## β-Ga2O3 (C2/m), C on O's site next to Cl on O's site, charge +1, on the O site with 3 Ga at 1.84 to 1.94 Å
DFT-r2SCAN results
remark: such values missed their lab check, which had only other elements
initial-state Ga 2p core-level shift ΔE_B with respect to the perfect crystal for the atom at 1.4 Å from the defect centre: 0.50 eV
initial-state Ga 2p core-level shift ΔE_B with respect to the perfect crystal for the atom at 2.3 Å from the defect centre: 0.08 eV
initial-state Ga 2p core-level shift ΔE_B with respect to the perfect crystal for the atom at 2.6 Å from the defect centre: 0.60 eV
initial-state Ga 2p core-level shift ΔE_B with respect to the perfect crystal for the atom at 3.0 Å from the defect centre: 1.12 eV
initial-state Ga 2p core-level shift ΔE_B with respect to the perfect crystal for the atom at 3.2 Å from the defect centre: 0.03 eV
initial-state Ga 2p core-level shift ΔE_B with respect to the perfect crystal for the atom at 3.4 Å from the defect centre: 0.76 eV